Calculated properties

Within SCAN, ZrNbMoPd (F-43m) is found to have an electronic DOS in a window of about ±0.2 eV centered on the Fermi energy of 0.793 states/eV per atom and an average electron speed at the Fermi level of 3.733 10⁵ m/s.

Within DFT-r2SCAN, InGa3AsSb3 (Cm) (at 3 GPa) is found to have a lowest ω_opt(Γ) (< 0 if imaginary) of 43.28 cm⁻¹.

Zn6TiO8 (Fm-3m) (+1.5% strain along the [111] axis, no transverse cell relaxation) was studied in HISS, where its computed minimum direct energy gap equals 4.237 eV.

CuAlI4 (I-4) was studied in PET-OMat-S+D3(BJ) (machine-learned potential), where its G_Hill equals 9.42 GPa, its E_Hill equals 23.34 GPa, its elastic constant C11 equals 22.11 GPa, its elastic constant C12 equals 6.82 GPa, its elastic constant C13 equals 13.65 GPa and its elastic constant C33 equals 25.79 GPa.

ZrSe3 (P21/m) (-3% biaxial strain in the (001) plane) was studied in r²SCAN+D3(BJ), where its first-shell Zr bond distance (max.) equals 2.820 angstrom and its out-of-plane strain ε_⊥ for the (001) orientation equals 1.516 %.

Within DFT-r2SCAN, Zn2SeTe (P4/mmm) is found to have an E_form of -0.3 eV atom⁻¹.

LaY3Ag4Te8 (P1) was studied in DFT-HSE06, where its mean nearest-neighbour (NN) distance of lanthanum for a coordination number of 9 equals 3.374 angstrom.

Within DFT-HSE06, EuAg2Zn2 (I4/mmm) (at the lattice parameters of CaAg2Zn2) is found to have a lowest ω_opt(Γ) (< 0 if imaginary) of 80.04 cm⁻¹.

In2NP (P3m1) was studied in DFT-r2SCAN, where its cell parameter a equals 3.845 angstrom, its unit cell dimension c equals 19.05 angstrom, its mass per unit volume equals 5.607 g/cm3, its nearest-neighbor distance averaged over all atoms equals 2.287 angstrom, its d_min(N–first shell) equals 2.156 angstrom and its first-shell N bond distance (max.) equals 2.293 angstrom.

LiAu2SbS4 (I-4) was studied in optB86b-vdW, where its E_form equals -0.3 eV atom⁻¹.

Within DFT-PBEsol, Ca4GeTe5 (I4) is found to have an elastic constant C13 of 11.48 GPa, an elastic constant C33 of 91.07 GPa, an elastic constant C44 of 16.88 GPa, a VRH Poisson's ratio of 0.242, a polycrystalline longitudinal sound velocity of 3.936 km/s and a polycrystalline transverse sound velocity of 2.296 km/s.

Within DFT-PBEsol, KAuH2 (R-3m) is found to have a B_0 of 13 GPa.

Within DFT-r2SCAN, KNa4CuO2Se (P4/mmm) (uniaxial strain ε = +3% along [001]) is found to have a computed bandgap energy of 1.8 eV.

Within MACE-MPA-0 (machine-learned potential), trigonal BaSi2 (P-3m1) is found to have a lowest ω_opt(Γ) (< 0 if imaginary) of 131.7 cm⁻¹.

Within DFT-r2SCAN, Ca2Ag (I4/mcm) is found to have an E_form of -0.2 eV atom⁻¹.

Within SevenNet-0 (machine-learned potential), ordered PbSe0.8Te0.2 (C2/m) (uniaxial strain ε = +1.5% along [001]) is found to have a strain energy per atom of 0.648 meV/atom and a uniaxial stress σ (positive in tension) of 0.443 GPa.